TiN (100), bare, MoO2Cl2 adsorbed on a full inhibitor layer of 1,2,4-triazole (bound by triazole → C2H2N3* + ½ H2; 5.6 per nm²), 1.78 nm² cell; r2SCAN+rVV10; shortest distance from the molecule's Mo to an inhibitor's N 2.31 Å; height of the precursor's Mo above the undisturbed layer's top heavy atom 2.1 Å; net Bader charge of the adsorbed molecule -0.11 e
amorphous Si3N4 with surface densities of 4.3 NH2 and 4.3 NH per nm², MoO2Cl2 adsorbed on a full inhibitor layer of 1,2,4-triazole (bound by triazole + NH2* → C2H2N3* + NH3; 3.4 per nm²), less one molecule per cell,, 1.16 nm² cell; r2SCAN+rVV10 (remark: one patch of a glass that a learned potential made; the slab has a lower form); shortest distance from the molecule's Mo to an inhibitor's N 2.39 Å; height of the precursor's Mo above the undisturbed layer's top heavy atom 0.5 Å; net Bader charge of the adsorbed molecule -0.13 e
OH-terminated amorphous SiO2 (4.1 OH nm⁻²), MoCl5 adsorbed on a full inhibitor layer of 1,2,4-triazole (bound by triazole + OH* → C2H2N3* + H2O; 3.4 per nm²), 1.45 nm² cell; r2SCAN+rVV10 (remark: one patch of a glass that a learned potential made; the slab has a lower form); shortest distance from the molecule's Mo to an inhibitor's N 2.27 Å; height of the precursor's Mo above the undisturbed layer's top heavy atom 0.7 Å; net Bader charge of the adsorbed molecule -0.13 e
amorphous Al2O3 with 7.2 OH per nm², MoCl5 adsorbed on a full inhibitor layer of 1,2,4-triazole (bound by triazole + OH* → C2H2N3* + H2O; 2.7 per nm²), 1.11 nm² cell; r2SCAN+rVV10 (remark: one patch of a glass that a learned potential made; the slab has a lower form); shortest distance from the molecule's Mo to an inhibitor's N 2.22 Å; height of the precursor's Mo above the undisturbed layer's top heavy atom 1.1 Å; net Bader charge of the adsorbed molecule -0.16 e